{"compound": "Si dangling bond (back-bonded to two Ge and one Si) near the HfO₂/SiO₂/Si₀.₇₅Ge₀.₂₅(001) interface with Si₀.₇₅Ge₀.₂₅ strained to Si", "system": "0.6 Å into the Si0.75Ge0.25 from interface 4, the lower (001) face of Si0.75Ge0.25 against SiO2, total charge 0, reaction: Si• + H2 → Si-H + H", "method": "LC-ωPBE", "remark": "one path at one site in one model; an end point may not be fully relaxed; the same calculation in HSE06 missed its lab check", "ΔE of reaction, isolated reactants to isolated products [eV]": 1.06}
{"compound": "Si2=N• dangling bond near the Si₃N₄/polar GaN interfaces", "system": "5.5 Å into the amorphous Si3N4 from interface 1, the Ga face, (0001), of GaN against Si3N4, total charge 0, reaction: N• + H2 → N-H + H", "method": "DFT (r2SCAN)", "remark": "one path at one site in one model; not checked against measurements", "ΔE of reaction, isolated reactants to isolated products [eV]": 0.03}
{"compound": "Si dangling bond with three Si back-bonds near the SiO₂/Si₀.₇₅Ge₀.₂₅(001) interface, the Si₀.₇₅Ge₀.₂₅ strained to Si", "system": "0.8 Å into the Si0.75Ge0.25 from interface 2, total charge 0, reaction: Si• + HCl → Si-Cl + H", "method": "RPBE", "remark": "one path at one site in one model; not checked against measurements", "ΔE of reaction, isolated reactants to isolated products [eV]": 1.78}
{"compound": "N3≡Ga• dangling bond near the SiO₂/GaN polar-face interfaces", "system": "0.7 Å into the GaN from interface 1, the Ga face, (0001), of GaN against SiO2, total charge 0, reaction: Ga• + HCl → Ga-Cl + H", "method": "HISS", "remark": "one path at one site in one model; an end point may not be fully relaxed; not checked against measurements", "ΔE of reaction, isolated reactants to isolated products [eV]": 0.75}
{"compound": "a Ga dangling bond (backed by three N) near the interface of SiO2 on the polar faces of Al0.25Ga0.75N", "system": "0.6 Å into the Al0.25Ga0.75N from interface 1, the metal face, (0001), of Al0.25Ga0.75N against SiO2, total charge 0, reaction: Ga• + HF → Ga-F + H", "method": "HISS", "remark": "one path at one site in one model; not checked against measurements", "ΔE of reaction, isolated reactants to isolated products [eV]": 0.47}
{"compound": "near-interface Ga dangling bond with three N back-bonds at HfO₂/GaN(0001)", "system": "0.7 Å into the GaN from interface 1, the Ga face, (0001), of GaN against HfO2, total charge 0, reaction: Ga• + HF → Ga-F + H", "method": "RPBE", "remark": "one path at one site in one model; not checked against measurements", "ΔE of reaction, isolated reactants to isolated products [eV]": 0.58}
{"compound": "Ge•(Si₂Ge) dangling bond near the relaxed Si₀.₅Ge₀.₅(001)/SiO₂ boundary", "system": "0.9 Å into the Si0.5Ge0.5 from interface 1, total charge 0, reaction: Ge• + HF → Ge-F + H", "method": "DFT (r2SCAN)", "remark": "one path at one site in one model; not checked against measurements", "ΔE of reaction, isolated reactants to isolated products [eV]": 0.98}